1. Sc2BiSe (R-3m): DFT-r2SCAN unscreened Drude plasma energy 3.64 eV, lowest bare plasma energy over all polarisations 2.89 eV, energy of the lowest plasmon mode 16.27 eV, solar absorptance of an opaque sample 56 %, visible light transmittance of a 10 nm film 35 %, spectral width of the hyperbolic regime 0.09 eV
2. V$_{4}$WMo$_{4}$ (I4/mmm): DFT-r2SCAN unscreened Drude plasma energy 6.74 eV, lowest bare plasma energy over all polarisations 6.39 eV, energy of the lowest plasmon mode 11.47 eV, LSPR quality factor −ε′/ε″ (λ = 633 nm) 0.06, solar absorptance of an opaque sample 33 %, visible light transmittance of a 10 nm film 15 %
3. Mg$_{2}$VRh$_{3}$ (Cmmm): DFT-r2SCAN unscreened Drude plasma energy 2.45 eV, lowest bare plasma energy over all polarisations 2.36 eV, energy of the lowest plasmon mode 14.72 eV, solar absorptance of an opaque sample 41 %, visible light transmittance of a 10 nm film 14 %, spectral width of the hyperbolic regime 0.00 eV
4. Sc$_{5}$SbSe$_{4}$ (Immm): DFT-r2SCAN unscreened Drude plasma energy 4.68 eV, lowest bare plasma energy over all polarisations 3.98 eV, energy of the lowest plasmon mode 18.06 eV, solar absorptance of an opaque sample 50 %, visible light transmittance of a 10 nm film 65 %, spectral width of the hyperbolic regime 0.00 eV